DFT results

C8H6BrN3O (P-1) by r2SCAN+rVV10 → nearest neighbours (C–H) 1.08 Å, nearest neighbours (N–N) 1.13 Å, nearest neighbours (C–O) 1.22 Å, nearest neighbours (C–C) 1.38 Å, nearest neighbours (C–Br) 1.89 Å